First-principles data

[r²SCAN+SOC] MgTe (P42/mnm), neutral Te vacancy, 32-atom cell, Mg-rich (remark: doubtful: it includes the strain energy of another functional's geometry): E_form = 1.97 eV
[PBEsol] PtPd4Cu3 (Pmma, No. 51), neutral platinum on the copper site (site 1 of 3), 32 atoms per supercell, pure elements as reference: E_form = 0.08 eV
[r²SCAN] Mg4Au2Ag3 (P-3m1, No. 164), neutral magnesium on the silver site (8-fold site), 36 atoms per supercell, pure elements as reference: E_form = 0.15 eV
[PET-OMat-S (machine-learned potential)] Co2AgAl2 (R3m, No. 160), neutral cobalt on the silver site, 35 atoms per supercell, pure elements as reference: E_form = 0.16 eV
[r²SCAN] MoNi2Si2 (P4/mbm, No. 127), neutral vacancy on the silicon sublattice, 30 atoms per supercell, pure elements as reference: E_form = 2.30 eV
[PBEsol] BaAg2Sn3 (P6/mmm, No. 191), neutral vacancy on the silver sublattice, 36 atoms per supercell, pure elements as reference: E_form = 0.02 eV
[HSE06] ZrSnS4, neutral tin on the zirconium site in a sheet, 36 atoms per supercell, pure elements as reference: E_form = 4.18 eV
[r²SCAN+SOC] Zn5Se2Te3 (Imm2), neutral Zn vacancy (next to 3 Se and 1 Te), 30-atom cell, from the pure elements (remark: doubtful: it includes the strain energy of another functional's geometry): E_form = 2.76 eV